Computed values

We ran DFT (PBEsol) on the point defect Ge_Ru^{×} in rhombohedral WRu3Ge4 (R3) (32-atom supercell, referenced to the pure elements) and found that its formation energy is 1.95 eV.

When orthorhombic SnGe3 (001) (Cmcm) (4.2 Å layer with hydrogen surface passivation) is calculated with r²SCAN+SOC, the electron affinity (EA) is 3.10 eV.

We ran r2SCAN meta-GGA on NbRu3Co2Al4 (P4mm) and found that its average volume per atom is 13.2 Å³/atom.

We ran PBEsol+DMFT on the point defect Ti_Zn in ZnAl2O4 spinel (Fd-3m) (substituted fraction x = 1/8) and found that its largest screened d-shell local moment in the paramagnetic phase is 1.951 μB and its max. d-shell μ_inst is 2.053 μB.

We ran HSE06+D3(BJ) on the point defect V_Se^{×} (site 7 of 8) in monoclinic NbW2MoSe8 (Cm) (supercell of 24 atoms) and found that its mean density of states in a window of roughly ±0.4 eV centred on EF is 0.082 states/eV per atom.

We ran rVV10 on the point defect V_Te^{×} (next to 3 Ge) in rhombohedral Ge2Bi2STe4 (R3m) (36-atom supercell, referenced to the pure elements) and found that its formation energy is 2.31 eV.

When orthorhombic Cs2PdS2 (010) (Cmc2_1) (slab thickness = 12.5 Å) is calculated with HSE03, the calculated minimum direct band gap is 1.601 eV.

We ran r2SCAN meta-GGA on Sb substituting for Co in FeCo2Ga (Fm-3m) (1 in 16) and found that its a-axis lattice constant is 5.756 Å, its mean dopant-site bond length (CN = 8) is 2.645 Å and its volumetric strain based on volume per atom is 4.566 %.

We ran r2SCAN meta-GGA on rhombohedral Mg3Y4Bi (11-20) (R-3m) (slab thickness = 5.3 Å) and found that its calculated electronic band gap is 0.00 eV.

We ran DFT-LDA on orthorhombic Sc4AsTe3 (Cmmm) and found that its mean density of states in a window of roughly ±0.4 eV centred on EF is 0.611 states/eV per atom.

We ran PET-OMat-S (machine-learned potential) on trigonal Ni3Au2CuSn6 (P-3m1) and found that its softest optical mode frequency at q = 0 (negative if unstable) is 42.69 cm^-1.

We ran vdW-DF-cx on a neutral Sb vacancy (9-fold site) in K2NaInSb2 (Cmce) (24-atom cell, from the pure elements) (remark: doubtful: it includes the strain energy of another functional's geometry) and found that its formation energy is 2.00 eV.

We ran HSE06 hybrid DFT on tetragonal TaNb4Ga3 (101) (I4/mcm) (slab thickness = 4.5 Å) and found that its calculated electronic band gap is 0.00 eV.

We ran TM on an ultrathin sheet of monoclinic CdPSe2S (C2/m) (1-layer slab) and found that its me* is 0.23 m_0.

When the (11-20) surface of TiSi2C3 (P3m1) (9.4 Å film) is calculated with r2SCAN meta-GGA, the surface energy γ is 2.34 J m⁻².

We ran DFT-LDA on tetragonal Ag3In (100) (I4/mmm) (slab thickness = 6.2 Å) and found that its mean density of states in a window of roughly ±0.2 eV centred on EF is 0.335 states/eV per atom.